Simulation summary

Calculations on ordered Zr0.75Ti0.25O2 (P-43m) ((001) in-plane biaxial strain of -2.4%) with DFT (PBEsol) yield a cell volume per atom of 10.5 A^3/atom. With r2SCAN meta-GGA, we obtain for K3NbO2SeS (Cmc21) a cell volume per atom of 28.2 A^3/atom. With r2SCAN meta-GGA, we obtain for LaRuSi2 (Cmcm) an enthalpy of formation of -0.88 eV per atom. With OFR2, we obtain for strontium copper zinc arsenide (Sr3Cu2Zn2As4) (P-3m1) ((0001) in-plane biaxial strain of +2.4%) a DOS within ~0.4 eV of EF of 0.038 states/eV per atom. With MACE-MPA-0 (machine-learned potential), we obtain for Cu2ZnGaTe4 (Ama2) a shear modulus (VRH average) of 17.88 GPa, a Hill-averaged Young's modulus of 47.38 GPa, a highest Γ-point phonon frequency of the simulation cell of 194.8 cm^-1, an energy relative to the I-42m ordering of 13.84 meV per atom, a νH of 0.325 and a polycrystalline longitudinal sound velocity of 3.485 km/s. Calculations on potassium hexafluoroplatinate(IV) (K2PtF6) (P-3m1) with DFT-LDA (remark: doubtful) yield an electron band mass of 2.90 m_e. With Stillinger-Weber (force field), we obtain for Hg2Zn5S5Se2 (R3m) a cell volume per atom of 22.1 A^3/atom. With r2SCAN meta-GGA, we obtain for barium aluminum oxide (BaAl4O7) (C2/c) (ε_[001] = +3.6%, uniaxial) a cell volume per atom of 14.1 A^3/atom.